Simulation summary

## Y2In5Sn (No. 55), neutral In on the Sn site, 32-atom simulation cell, with respect to the elemental phases
DFT (r2SCAN) results
E_form: -0.09 eV

## Ta2NbVN4 (Pmm2), neutral Nb vacancy, 32-atom cell, from the pure elements
DFT-LDA results
remark: doubtful: it includes the strain energy of another functional's geometry
E_form: 4.86 eV

## Ir2HgO6 (No. 162), neutral Ir vacancy, 27-atom simulation cell, with respect to the elemental phases
DFT (PBEsol) results
remark: doubtful
E_form: 3.80 eV

## CoAgAl2 (Fm-3m), neutral Ag vacancy, 32-atom cell, from the pure elements
PET-OMat-S (machine-learned potential) results
E_form: -0.55 eV